Computed values

Formula	Space group	Case	Functional	Work function [eV]
Bi₂IrO₆ (100) surface	Pc	a half layer of O termination above O, Ir, O, O and Bi	r²SCAN	6.62
O₁₂Ru₃Sr (0001) surface	R3c	Sr termination above 3 O	r²SCAN	5.01
Ge₄Ti₅ (001) surface	Pnma	a half layer of Ti termination above 2 Ge, Ge, Ge, 2 Ti, 2 Ti, 2 Ti, 2 Ti, Ge, Ge, 2 Ge, 2 Ti and 2 Ge	r²SCAN	4.14
GaLa₄Pd₃ (011) surface	Pmm2	La termination above Ga	r²SCAN	3.26
AlPtTm (100) surface	Pnma	Tm termination above Al	r²SCAN	2.91
AlPb₃Zr₅ (101̄1) surface	P6₃/mcm	a half layer of Pb termination above Zr₂Al	r²SCAN	3.80
In₄Pd₂Sc (101) surface	P4/mmm	Sc termination above In	r²SCAN	3.36
TiRhPtIn	I-4m2	(101) surface, ending in half a plane of Rh over In	r²SCAN	4.29